When Sc2AuAl (P4/mmm, no. 123) (cell parameters taken from Sc2AuIn) is calculated with r2SCAN, the bulk modulus is 68 GPa. We ran SevenNet-0 (machine-learned potential) on Ba3SnO4 (Pmm2, no. 25) (remark: doubtful: it relaxed to a cell whose proportions differ from the given one's by over 8%) and found that its bulk modulus is 58 GPa. We ran PBEsol on SrSi4O9 (P-6c2, no. 188) (cell parameters taken from BaSi4O9) and found that its bulk modulus is 123 GPa. We ran PBEsol on InAlNSb (P21/m, no. 11) and found that its bulk modulus is 53 GPa.